compound, symmetry, case, experiment, functional, remark, result
barium magnesium selenide (BaMg2Se3), "Immm, orthorhombic", "(011) facet, a half layer of Ba termination above Se, from the bulk band edges", -, HSE06, -, electron affinity 1.9 eV
TlGeS2, "Pnma, orthorhombic", "N substitutional on S, 8d: 0.16, 0.5, 0.65", -, r2SCAN+rVV10 with HSE06 band edges, -, transition level above valence band (0/-1) 0.59 eV; transition level below conduction band (0/-1) 1.52 eV
Ag2HgGeSeS3, "Cm, monoclinic", missing Se atom, -, HSE06, further charges may be stable, transition level above valence band (+2/0) 0.58 eV; transition level below conduction band (+2/0) 0.47 eV
monoclinic zirconia, "P21/c, monoclinic", Cl substitutional on O next to H at an interstitial site, -, PBE0, -, binding energy (positive if they attract) (Cl_O(+1) + H_i(+1) → Cl_O–H_i(+2)) 0.06 eV; binding energy (positive if they attract) (Cl_O(+1) + H_i(-1) → Cl_O–H_i(0)) 0.44 eV; binding energy (positive if they attract) (Cl_O(0) + H_i(-1) → Cl_O–H_i(-1)) 0.37 eV
magnesium phosphide (MgP2), "P43212, tetragonal", "(001) facet, Mg termination above P", -, r2SCAN, -, surface energy 0.6 J/m2
CdIn4As4Se, "R3m, rhombohedral", missing Se atom, -, r2SCAN+rVV10 with HSE06 band edges, -, transition level above valence band (+2/0) 0.07 eV; transition level below conduction band (+2/0) 0.37 eV
hafnium tantalum carbide (Hf3TaC4), "R-3m, rhombohedral", "(01-12) facet, a half layer of C termination above a half layer of Hf, a half layer of C and HfTa", -, r2SCAN, -, outer atoms move out from slab middle (C) -0.22 Å
magnesium mercury sulfide (MgHg3S4), "P-43m, cubic", Hg-on-Mg antisite, -, DD-RSH-CAM, further charges may be stable, transition level above valence band (+3/+2) 0.07 eV; transition level below conduction band (+3/+2) 1.64 eV; transition level above valence band (+2/0) 0.37 eV; transition level below conduction band (+2/0) 1.33 eV
SrSc3(BO3)4, R32, "(11-20) surface, ending in 4 O over 2 Sc", -, r2SCAN, -, work function 6.6 eV
antifluorite magnesium silicide, -, N substitutional on Si, -, r2SCAN with HSE06 band edges, -, unpaired electrons (charge +1) 0.00; unpaired electrons (charge 0) 1
RbOs2O6 β-pyrochlore(111), -, "3 O termination above Rb and, on the other side, 3 O termination above 3 Os", -, r2SCAN, -, mean surface energy 0.90 J/m²; mean tensile surface stress averaged over directions -0.4 N/m
TiSn7O16, Immm, "Nd on Sn's site, site 4i at 0 0 0.25, in the growth that favours it most", -, r2SCAN with HSE06 band edges, further charges may be stable, formation energy with Fermi level at valence band top (charge +1) 3.78 eV; formation energy with Fermi level at valence band top (charge 0) 3.55 eV; formation energy with Fermi level at valence band top (charge -1) 4.31 eV
ThCr2Si2-type SrCo2P2(101), -, P termination above Co, -, r2SCAN, -, surface energy 1.2 J/m2
dysprosium oxide, "Ia-3, cubic", "Al at an interstitial site, at the allowed chemical potentials that minimize its formation energy", -, r2SCAN with HSE06 band edges, further charges may be stable, formation energy with Fermi level at valence band top (charge +3) -8.74 eV
Ta-Ru compound TaRu7, "P-6m2, hexagonal", "Ru vacancy (v(Ru)) diffusion, path: the easiest", -, r2SCAN on a learned potential's paths, -, migration barrier 1.55 eV
mercury cadmium telluride (HgCd3Te4), "P-43m, cubic", Te-on-Cd antisite, -, r2SCAN+rVV10 with HSE06 band edges, further charges may be stable, unpaired electrons (charge +2) 0.00; unpaired electrons (charge +1) 1; unpaired electrons (charge 0) 0.00; unpaired electrons (charge -2) 0.00
calcium copper zinc phosphide (Ca2CuZn2P3), "P63/mmc, hexagonal", "Zn-on-Cu antisite, at the allowed chemical potentials that minimize its formation energy", -, r2SCAN with HSE06 band edges, -, formation energy with Fermi level in mid gap 0.58 eV
Y6AsP2Te3, C2/m, "(10-1) surface, ending in 3 Y over AsP2Te3", -, r2SCAN+rVV10, -, surface energy 0.8 J/m2
zircon (ZrSiO4), -, Al substitutional on Si next to a N substitutional on O, -, PBE0, Al_Si–N_O(+4) has rearranged away from the named sites, transition level above valence band (+4/+3) 1.79 eV
hcp nickel(10-11), "P63/mmc, hexagonal", Ni termination above Ni, Ni (Fm-3m): work function 4.9 eV (photoelectric), r2SCAN, -, work function 4.7 eV
yttrium cobalt manganese oxide (Y2CoMnO6), "P21/c, monoclinic", "(10-1) facet, O termination above O and O, from the bulk band edges", -, r2SCAN+U, -, electron affinity 3.9 eV
Ti2GeSi, P21/m, dilute P solute, -, r2SCAN, it replaces Si; with a chemical potential of -0.27 eV for the replaced atom, heat of solution from its element -0.78 eV
orthorhombic perovskite yttrium cobaltite, -, Co self-interstitial, -, HSE06, -, transition level above valence band (+2/+1) 1.75 eV; transition level below conduction band (+2/+1) 1.42 eV
C22H18CuN10O14S4(001), "P-1, triclinic", "O (out of OH) termination above H, N, O (out of ON), O, a half layer of C, C, N (out of NH), a half layer of C, O, CO, ONH, CO (out of COH) and C, from the bulk band edges", -, r2SCAN+rVV10, -, electron affinity 5.4 eV
strontium scandium sulfide (SrSc2S4), "Pnma, orthorhombic", H at an interstitial site, -, HSE06, -, transition level above valence band (+1/-1) 1.93 eV; transition level below conduction band (+1/-1) 0.40 eV
B3 aluminum phosphide, -, "missing Al atom, at the allowed chemical potentials that minimize its formation energy", -, r2SCAN with HSE06 band edges, further charges may be stable, formation energy with Fermi level at valence band top (charge +3) 1.13 eV; formation energy with Fermi level at valence band top (charge +2) 1.94 eV; formation energy with Fermi level at valence band top (charge +1) 2.63 eV; formation energy with Fermi level at valence band top (charge 0) 3.92 eV; formation energy with Fermi level at valence band top (charge -1) 4.97 eV; formation energy with Fermi level at valence band top (charge -2) 6.45 eV
molybdenum mononitride, "P63/mmc, hexagonal", dilute F substitutional on N, -, r2SCAN, -, heat of solution at saturation 2.84 eV; change of volume 6.2 Å³ per solute atom
BiCrO4F(110), "C2/m, monoclinic", a half layer of O termination above a half layer of O and Cr, -, r2SCAN, -, filled surface states above valence top 0.46 eV; tensile surface stress averaged over directions 1.0 N/m
zirconium zinc nitride (Zr3Zn3N), "Fd-3m, cubic", "interstitial Zn (Zn(i)) diffusion, path: the easiest that leads in all three directions", -, r2SCAN on a learned potential's paths, -, migration barrier in all three directions 0.10 eV
Cu2CdSnTe3S, "Cm, monoclinic", "In substitutional on Cd, at the allowed chemical potentials that minimize its formation energy", -, r2SCAN+rVV10 with HSE06 band edges, -, formation energy with Fermi level in mid gap 0.35 eV
copper magnesium titanium sulfide (Cu2MgTiS4), "I-42m, tetragonal", Pr substitutional on Cu, -, r2SCAN with HSE06 band edges, further charges may be stable, unpaired electrons outside 4f shells (charge +2) 0.00; unpaired electrons outside 4f shells (charge +1) 1; unpaired electrons outside 4f shells (charge 0) 2
Heusler Rh2CuSn(111), -, "Rh termination above Sn and, on the other side, Cu termination above Rh", -, r2SCAN, -, mean surface energy 2.00 J/m²; mean tensile surface stress averaged over directions 0.9 N/m